r2SCAN+SOC run on TaMo6 (R-3m) finished: cell volume per atom = 16 Å^3/atom